AgZn2Ga (space group R3m), (11-20) surface, 8.7 Å film; DFT-HSE06; calculated band gap 0.00 eV
Au2Ag3 (space group C2/m); HSE12s; calculated band gap 0.00 eV
PtPb₂ (space group I4/mcm), (100) surface plane, 10.5-Å-thick slab; HISS+SOC; calculated band gap 0.00 eV
TaNb₂C₃ (space group P4/nmm), (100) surface plane, 7.9-Å-thick slab; HISS+SOC; calculated band gap 0.00 eV
SnGeTe₂ (space group Fdd2), (100) surface plane, 15.1-Å-thick slab; DFT-PBEsol; calculated band gap 0.15 eV
RbLi2F3 (space group Immm); HISS; calculated band gap 10.45 eV
Ti2Si (space group I4/mcm), (100) surface, 9.1 Å film; HSE12s; calculated band gap 0.00 eV
CoPt₃, film, in (111) orientation,, ~11 Å thick, outermost Co replaced by Zn; HSE03; calculated band gap 0.00 eV
PtAg3 (space group C2/m), (010) surface, 7.1 Å film; DFT-HSE06; calculated band gap 0.00 eV
L12 CrPt3 (space group Pm-3m); DFT-HSE06; calculated band gap 0.00 eV
V₉W (space group P2₁/m), (010) surface plane, 6.3-Å-thick slab; DFT-HSE06; calculated band gap 0.00 eV
Lu₄S₅O₃ (space group Cm); SCAN+rVV10; calculated band gap 2.58 eV